First-principles data

Crystal	Symmetry	Functional	Total magnetic moment per atom [μB/atom]
AgF4Hg	I4/mcm	DFT (r2SCAN)	0.00